An In atom (bonded to 5 O; to 6 O without the defect; 2.49 Å from the defect) at an O vacancy (charge 0; the missing O was bonded to 2 In, 1 Ga and 1 Zn; nearest metals Ga at 1.6 Å, Zn at 1.7 Å, In at 2.5 Å, In at 3.2 Å and Ga at 3.8 Å) in a-InGaZnO₄ at a low density of 5.24 g/cm³ was studied in LAK on r2SCAN geometries (remark: such values missed their lab check, which had only other elements; a learned potential made the glass), where its quadrupole coupling C_Q of ¹¹⁵In equals -251 MHz.